We ran PET-OMAD-S (machine-learned potential) on the neutral V$_\text{As}$ defect (next to 4 Ga) in ordered Ga$_{0.5}$Al$_{0.5}$P$_{0.75}$As$_{0.25}$ (space group #6) (32-atom cell, from the pure elements) and found that its defect formation energy is 2.81 eV.
When the neutral Sr$_\text{i}$ defect in trigonal SrGe$_{2}$ (27-atom cell, Ge-rich) is calculated with PBEsol, the defect formation energy is 4.71 eV.
We ran r2SCAN on a neutral F interstitial in MgZn3O4 (space group Pm-3m) (32-atom cell, from the pure elements) (remark: doubtful: it includes the strain energy of another functional's geometry) and found that its defect formation energy is 0.83 eV.
When the neutral V$_\text{W}$ defect in NbWS$_{3}$Te (space group #156) (24-atom cell, from the pure elements) is calculated with PET-OMat-S (machine-learned potential) (remark: doubtful: it includes the strain energy of another functional's geometry), the defect formation energy is 5.73 eV.
When a neutral O vacancy in MgH4O2Cl2 (space group C2/m) (36-atom cell, from the pure elements) is calculated with PBE, the defect formation energy is 3.50 eV.
When a neutral In-on-Sb antisite in In2AlGaAs3Sb (space group Pm) (32-atom cell, from the pure elements) is calculated with PBEsol (remark: doubtful: it includes the strain energy of another functional's geometry), the defect formation energy is 1.24 eV.
When the neutral Ge$_\text{Co}$ defect in B20 CoGe (32-atom cell, Co-rich) is calculated with PBE (remark: doubtful: it includes the strain energy of another functional's geometry), the defect formation energy is 4.07 eV.
We ran PBEsol on the neutral V$_\text{Ga}$ defect in ordered Mg$_{0.5}$Zn$_{0.5}$Ga$_{2}$O$_{4}$ (space group #216) (28-atom cell, from the pure elements) and found that its defect formation energy is 9.32 eV.
We ran PET-OMat-S (machine-learned potential) on a neutral As-on-Ga antisite (next to 4 As) in In2Ga2As3Sb (space group Pm) (32-atom cell, from the pure elements) and found that its defect formation energy is 1.45 eV.
When the neutral O$_\text{i}$ defect in ordered Sn$_{0.5}$Si$_{0.5}$O$_{2}$ (space group #65) (24-atom cell, from the pure elements) is calculated with WC (remark: doubtful: it includes the strain energy of another functional's geometry), the defect formation energy is 1.84 eV.
When a neutral S vacancy in TlBiS2 (space group R-3m) (28-atom cell, from the pure elements) is calculated with SCAN (remark: doubtful: it includes the strain energy of another functional's geometry), the defect formation energy is 1.72 eV.
When the neutral V$_\text{Co}$ defect in CoNiGe$_{4}$ (space group #166) (24-atom cell, from the pure elements) is calculated with PBEsol, the defect formation energy is 1.54 eV.
When a neutral O vacancy (next to 4 Al) in Al4SiO8 (space group C2/m) (26-atom cell, from the pure elements) is calculated with LAK (remark: doubtful: it includes the strain energy of another functional's geometry), the defect formation energy is 7.42 eV.
When the neutral V$_\text{Se}$ defect (site 1 of 3) in Hf$_{2}$ZrSe$_{6}$ (space group #164) (36-atom cell, from the pure elements) is calculated with PBE+D3(BJ), the defect formation energy is 3.86 eV.
We ran PBEsol on the neutral Ge$_\text{Pd}$ defect in Heusler LiPd$_{2}$Ge (32-atom cell, from the pure elements) and found that its defect formation energy is 1.29 eV.
When a neutral Bi vacancy in a sheet of Bi2Sb2SeTe5 (20-atom cell, from the pure elements) is calculated with PET-OMat-S (machine-learned potential), the defect formation energy is 1.66 eV.